DFT-r2SCAN predicts that cubic ZnHgAc2 in #225 (remark: the magnetic order is undecided) has a max. atomic moment of 0.04 μ_B, a magnetization of 0.02 T, a magnitude of the spin polarization at the Fermi level of 12 % and an energy change from FM to the most stable non-FM ordering of 0.0 meV per magnetic atom.
r2SCAN+U predicts that triclinic Co5HgSr12Si12O42 in #1 (remark: the magnetic order is undecided) has a max. atomic moment of 2.51 μ_B, a magnetization of 0.03 T and an energy change from FM to the most stable non-FM ordering of -2 meV per magnetic atom.
r2SCAN+U predicts that Ba24RuV7O40 in I-4m2 (remark: the magnetic order is undecided) has a max. atomic moment of 0.72 μ_B, a magnetization of 0.06 T and an energy change from FM to the most stable non-FM ordering of 0.0 meV per magnetic atom.
DFT-r2SCAN predicts that tetragonal Sn8Cd4Be3NiP16 in #82 has a max. atomic moment of 0.93 μ_B, a magnetization of 0.00 T and an energy change from FM to the most stable non-FM ordering of -6 meV per magnetic atom.
DFT-r2SCAN predicts that tetragonal TaLaSi in #129 has a max. atomic moment of 0.10 μ_B, a magnetization of 0.00 T, a magnitude of the spin polarization at the Fermi level of 0.00 % and an energy change from FM to the most stable non-FM ordering of -10 meV per magnetic atom.
DFT-r2SCAN predicts that tetragonal Zn2Ni9Y in #127 (remark: the magnetic order is undecided) has a max. atomic moment of 0.63 μ_B, a magnetization of 0.35 T, a magnitude of the spin polarization at the Fermi level of 58 % and an energy change from FM to the most stable non-FM ordering of 3 meV per magnetic atom.
DFT-r2SCAN gives cubic Co16Ta6Ge7 in #225 a max. atomic moment of 1.28 μ_B, a magnetization of 0.00 T, a magnitude of the spin polarization at the Fermi level of 0.00 % and an energy change from FM to the most stable non-FM ordering of -16 meV per magnetic atom.
DFT-r2SCAN predicts that Zr2Co3Si5 in Ibam (remark: the magnetic order is undecided) has a max. atomic moment of 0.50 μ_B, a magnetization of 0.00 T, a magnitude of the spin polarization at the Fermi level of 0.00 % and an energy change from FM to the most stable non-FM ordering of -2 meV per magnetic atom.
r2SCAN0 gives monoclinic MnSr8Ba7O16 in #12 (remark: the magnetic order is undecided) a max. atomic moment of 4.13 μ_B, a magnetization of 0.00 T and an energy change from FM to the most stable non-FM ordering of 0.0 meV per magnetic atom.
DFT-r2SCAN predicts that Co2Ir in Cmcm has a max. atomic moment of 2.04 μ_B, a magnetization of 1.44 T, a magnitude of the spin polarization at the Fermi level of 40 % and an energy change from FM to the most stable non-FM ordering of 102 meV per magnetic atom.
r2SCANh predicts that orthorhombic Ti7InO16 in #71 has a max. atomic moment of 0.13 μ_B and a magnetization of 0.05 T.
r2SCAN+U gives triclinic Sr4Ca3HgCo4P8O32 in #1 a max. atomic moment of 2.59 μ_B, a magnetization of 0.00 T and an energy change from FM to the most stable non-FM ordering of -2 meV per magnetic atom.
DFT-r2SCAN predicts that Fe2Ni2Ga in R-3m has a max. atomic moment of 2.86 μ_B, a magnetization of 1.34 T, a magnitude of the spin polarization at the Fermi level of 62 % and an energy change from FM to the most stable non-FM ordering of 50 meV per magnetic atom.
DFT-PBEsol gives monoclinic MnTa44B90 in #12 (remark: the magnetic order is undecided) a max. atomic moment of 2.83 μ_B, a magnetization of 0.03 T and a magnitude of the spin polarization at the Fermi level of 1 %.
DFT-r2SCAN predicts that B19 PtV has a max. atomic moment of 1.39 μ_B, a magnetization of 0.00 T, a magnitude of the spin polarization at the Fermi level of 0.00 % and an energy change from FM to the most stable non-FM ordering of -113 meV per magnetic atom.
DFT-r2SCAN predicts that triclinic W7RuY16O48 in #1 (remark: the magnetic order is undecided) has a max. atomic moment of 0.97 μ_B, a magnetization of 0.02 T and an energy change from FM to the most stable non-FM ordering of 0.0 meV per magnetic atom.